* half-Heusler MgNiSb: DFT-r2SCAN atomic volume 18.3 Å^3/atom
* BaAl3 [Cmcm]: DFT-r2SCAN atomic volume 26.2 Å^3/atom
* ErAlB4 [Cmmm]: DFT-r2SCAN atomic volume 10.0 Å^3/atom
* BaLa2Au3Ge3 [P3m1]: DFT-PBE atomic volume 25.7 Å^3/atom